DFT results

Within PET-OMat-S (machine-learned potential), Zn2SeTe (space group R3m, No. 160) (+1.5% isotropic strain within the (0001) plane) (remark: without LO-TO splitting) is found to have a highest zone-center phonon frequency of 195 cm-1.
Ta4OsFe2Ir (space group R-3m, No. 166) (under uniaxial strain of -3.6% in the [0001] direction) was studied in DFT (PBEsol), where its lattice constant a equals 4.461 Å, its lattice constant c equals 20.79 Å, its density equals 16.93 g/cm³, its mean distance to the nearest neighbour equals 2.588 Å, its shortest distance from Os to its first shell of neighbours equals 2.601 Å and its longest distance from Os to its first shell of neighbours equals 2.707 Å.